{"formula": "tetragonal Co₂Rh₃Al₃", "sg": "P4/mmm", "xc": "DFT (PBEsol)", "min. optical phonon freq. at Γ (imag. as negative) [1/cm]": 101.3}
{"formula": "trigonal RbInBiH", "sg": "P3m1", "xc": "rev-vdW-DF2", "min. optical phonon freq. at Γ (imag. as negative) [1/cm]": 62.98}
{"formula": "RhAl5Ir3", "sg": "Imm2", "xc": "MACE-MPA-0 (machine-learned potential)", "min. optical phonon freq. at Γ (imag. as negative) [1/cm]": 38.61}
{"formula": "hexagonal Zr₂Fe₃Co", "sg": "P6₃/mmc", "xc": "MACE-MPA-0 (machine-learned potential)", "min. optical phonon freq. at Γ (imag. as negative) [1/cm]": 78.46}